crystal	symmetry	method	remark	energy of mixing ΔE_mix (reference states: Al2Si4O11 and Al2Sn4O11, both in space group P-1) [meV atom⁻¹]
Al2Sn2Si2O11	No. 2	SCAN+rVV10	doubtful: the cell and its end members may not have kept one structure	153.8